Computed values

Crystal; Symmetry; Theory; Result
CdUMoO6; P42nm; r2SCAN+U; "calculated min. direct gap 0.77 eV; calculated band gap including spin-orbit coupling 0.53 eV"
KH3As4O12; P1; HSE06; "calculated min. direct gap 5.20 eV; calculated band gap including spin-orbit coupling 5.17 eV"
La2Ti2O5Se2; C2/m; HSE06; "calculated min. direct gap 1.66 eV; calculated band gap including spin-orbit coupling 1.49 eV; calculated smallest same-k valence-to-conduction gap with SOC 1.49 eV"
Cs2KBO3; C2; HSE06; "calculated min. direct gap 4.03 eV; calculated band gap including spin-orbit coupling 4.03 eV"
ordered PbTe0.5S0.5; R-3m; HSE06; "calculated min. direct gap 0.99 eV; calculated band gap including spin-orbit coupling 0.26 eV; calculated smallest same-k valence-to-conduction gap with SOC 0.28 eV"
Ba2PdAmO6; Fm-3m; HSE06; calculated min. direct gap 1.23 eV
LiAgThSe3; Cmcm; HSE06; "calculated min. direct gap 2.66 eV; calculated band gap including spin-orbit coupling 2.36 eV; calculated smallest same-k valence-to-conduction gap with SOC 2.63 eV"
ZnMnGa4Se8; C2; HSE06; calculated min. direct gap 2.59 eV
LiTlInF6; P312; r²SCAN; "calculated min. direct gap 0.64 eV; calculated band gap including spin-orbit coupling 0.14 eV"
SrVF4; C2/c; r2SCAN+U; calculated min. direct gap 2.73 eV
K3VS4 (tripotassium tetrathiovanadate); Pnma; HSE06; "calculated min. direct gap 2.60 eV; calculated band gap including spin-orbit coupling 2.60 eV"
Sr3CrP3; Cmce; HSE06; calculated min. direct gap 0.74 eV